Computed values

Compound & Space group & Case & Method & Remark & ΔEf [eV per atom] & experiment \\
\hline
SnGe₃O₇ & C2 & - & MACE-MPA-0+D3(BJ) (machine-learned potential) & - & -1.7 & - \\
SnGe₆Si & P3m1 & - & SevenNet-0 (machine-learned potential) & - & 0.0 & - \\
CaHgF₄ & Cmmm & - & DFT (PBEsol) & - & -2.6 & - \\
NbWS4 & - & sheet & rev-vdW-DF2 & - & -1.0 & - \\
Li₂MnSbO₄ & Pmn2₁ & - & PBE+U & - & -2.0 & - \\
VNbO₄ & Pbcn & - & DFT (PBE) & - & -2.6 & - \\
AuAg₃ & R3̄m & - & SCAN & doubtful: it includes the strain energy of another functional's geometry & 0.0 & - \\
InCoTeSe & P3m1 & - & DFT (LDA) & - & -0.2 & - \\
CdGeS2 & I4/mcm & - & DFT (PBE) & - & -0.1 & - \\
TiNiSi & P-62m & - & optB86b-vdW & doubtful: it includes the strain energy of another functional's geometry & -0.7 & - \\
beta-SbO₂ & C2/c & - & DFT (PBEsol) & - & -1.4 & Sb2O4 (cervantite, Pna21): formation enthalpy -907.5 kJ/mol, or -1.568 eV/atom (298.15 K) \\
Ge₃C & P3̄m1 & - & DFT (PBEsol) & doubtful: it includes the strain energy of another functional's geometry & 0.6 & - \\
TiW₃ & P2/m & - & r2SCAN+rVV10 & - & 0.0 & - \\
WRu & P6̄m2 & - & vdW-DF-C09 & - & 0.1 & - \\
BaPbHf₂O₆ & I4mm & - & DFT (LDA) & - & -3.3 & - \\
NaBiS₂ & Cmmm & - & DFT (PBEsol) & doubtful: it includes the strain energy of another functional's geometry & -0.8 & - \\
SnPtS₂Se₂ & P3̄m1 & - & PBE+D3(BJ) & - & -0.4 & - \\
InAl2AsSb2 & Cm & - & DFT (PBEsol) & - & -0.2 & - \\
NbMoTiVO₈ & Cm & - & DFT (r2SCAN) & doubtful: it includes the strain energy of another functional's geometry & -2.6 & - \\
LiSbS₂ & R3̄m & - & PET-MAD-S 1.6 (machine-learned potential) & - & -0.8 & - \\
Zr₂V₃Ni & R3̄m & - & MACE-MPA-0 (machine-learned potential) & - & -0.1 & - \\
Nb₄AsP₃ & Cc & Cc ordered phase, 50% dissimilar pairs & DFT (r2SCAN) & doubtful: it includes the strain energy of another functional's geometry & -1.0 & - \\
LiPb₂C₄ & Amm2 & - & DFT (r2SCAN) & doubtful: it includes the strain energy of another functional's geometry & 0.7 & - \\
NbZr₃O₈ & R3̄m & - & SevenNet-0 (machine-learned potential) & - & -3.1 & - \\
ZrW₄C₅ & P6̄m2 & - & MACE-MPA-0 (machine-learned potential) & - & -0.1 & - \\
NbTi₃O₈ & Pmm2 & - & DFT (PBE) & - & -2.9 & - \\
CaZnO2 & P3m1 & - & DFT (PBE) & doubtful: it includes the strain energy of another functional's geometry & -2.0 & - \\
KScHf₂O₆ & I4̄2m & - & DFT (PBEsol) & doubtful & -3.1 & - \\
Sr₂Ru₂N₃F₃ & Fmm2 & - & SCAN & doubtful: it includes the strain energy of another functional's geometry & -1.5 & - \\
NbWSe4 & P-6m2 & - & vdW-DF-cx & doubtful: it includes the strain energy of another functional's geometry & -0.7 & - \\
W₂In₂PC & Amm2 & - & DFT (PBEsol) & - & 0.2 & - \\
Li2TaSbO6 & C2/m & - & DFT (PBE) & doubtful: it includes the strain energy of another functional's geometry & -2.1 & - \\